Simulation summary

PBEsol run on HgGeSb2(1 1 0) surface (space group I-42d, no. 122), film 4.5 angstroms in thickness finished: surface energy = 0.37 J/m2
r2SCAN run on Pd5Ag2(0 0 1) surface (space group C2/c, no. 15), film 3.6 angstroms in thickness finished: surface energy = 1.58 J/m2
PBEsol run on CaSn2Bi2 (space group R-3m), (10-11) surface, 11.6 Å film finished: surface energy = 0.78 J/m2
PBEsol run on TaMoNiAl(1 1 0) surface (space group F-43m, no. 216), film 4.3 angstroms in thickness finished: surface energy = 2.17 J/m2
PBEsol run on Ca2Zn3Al(10-10) surface (space group P63/mmc, no. 194), film 9.6 angstroms in thickness finished: surface energy = 0.86 J/m2
r2SCAN run on NbMoPd4(1 1 0) surface (space group Pmmm, no. 47), film 4.5 angstroms in thickness finished: surface energy = 1.84 J/m2
HSE06 run on ScHf2Zr3N6(0 1 0) surface (space group C2/m, no. 12), film 4.8 angstroms in thickness (remark: doubtful: it includes the strain energy of another functional's geometry) finished: surface energy = 3.25 J/m2
PET-OMat-S (machine-learned potential) run on V2Pt3Zn(1 1 0) surface (space group P4/mmm, no. 123), film 7.7 angstroms in thickness finished: surface energy = 2.23 J/m2